β-Si3N4(0001) with 6.0 NH2 and 6.0 NH per nm², band of the antisymmetric N-H stretch of weakly hydrogen-bonded NH2 bonded to Si (4 modes per cell) at the reacting site before the step N-H* + SiMe3(NMe2) → N-SiMe2(NMe2)* + CH4, 1.5 nm² cell by rev-vdW-DF2 (remark: such values missed their lab check in r2SCAN+rVV10) → harmonic freq. (intensity-weighted avg.) 3491 cm-1